Cd3BeSeTe3 (Pmm2, orthorhombic) by DFT-PBEsol (remark: doubtful) → ε(0) 12.1
NbAg2LiSe4 (P-42m, tetragonal) by PBE0 → atomic volume 30.6 Å3/atom
CdSr4O5 (I4/mmm, tetragonal) by PBEsol+D3(BJ) → formation energy per atom -2.81 eV/atom
MgZrZn2 (Amm2) by DFT-PBEsol (remark: without LO-TO splitting) → highest Γ-point phonon frequency 252 cm⁻¹
Hf2GeN4 (I-42d, tetragonal) by DFT (LDA) → calculated energy gap 1.45 eV
LiRbHgTe (F-43m) by DFT-r2SCAN → direction-averaged hole mass mh (harmonic mean) 0.593 mₑ, median energy of optical transitions 3.407 eV
MoZrHfTe6 (P3m1, trigonal) by r2SCAN+rVV10 (remark: without LO-TO splitting) → highest Γ-point phonon frequency 236 cm⁻¹
antiperovskite Li3TeH by DFT-r2SCAN → wavenumber of the lowest-lying optical phonon at the Brillouin zone centre (negative if imaginary) 173.7 cm⁻¹, average ε∞ 5.541, direction-averaged n(0) 2.354, double refraction (ne − no) 0.000
Al2CuPt3 (P3m1, trigonal), (0001) biaxial strain, ε∥ = +3.6%, ε⊥ = 0 by DFT-r2SCAN (remark: without LO-TO splitting) → highest Γ-point phonon frequency 359 cm⁻¹
SnPb3Se4 (C2/m, monoclinic) by DFT-PBEsol → atomic volume 27.8 Å3/atom
AuCoP (P4/nmm, tetragonal) by DFT-HSE06 → atomic volume 13.8 Å3/atom
InCr2Sc6S3 (C2/m, monoclinic) by MACE-MPA-0 (machine-learned potential) (remark: not the ground state) → bulk modulus B 61 GPa